| Crystal | System | Functional | Remark | Result |
|---|---|---|---|---|
| Ru Σ7 (0001) twist GB (hcp) with Cu | substitutional at a Ru site 1.1 Å from the GB plane, one solute per 1.33 nm² | r2SCAN | this method missed its lab check | impurity segregation energy with respect to the substitutional position in bulk Ru (negative = attractive) -0.46 eV |
| Mn at the coincidence interface of Ru(0001) with Ti-terminated TiN(111) | one solute atom per 1.01 nm², matched at 16:13 surface cells, rotated by 13.9°, TiN strained by 0.3% and 0.3% | PBEsol | not checked against measurements; an idealized interface, with no sites tried inside the TiN | energy change on moving the solute from a substitutional site in bulk Ru to the most stable segregation site -0.09 eV |
| Ta-segregated Ru(0001)/α-quartz SiO₂(0001) coincidence interface, O-terminated | areal solute density 1/0.82 nm⁻², commensurate 13:4 surface cells, θ = 13.9°, ε(SiO₂) = -0.9%, -0.9% | r2SCAN | not checked against measurements; an idealized interface, with no sites tried inside the SiO2; a lower, rearranged form isn't counted | energy change on moving the solute from a substitutional site in bulk Ru to the most stable segregation site -2.20 eV |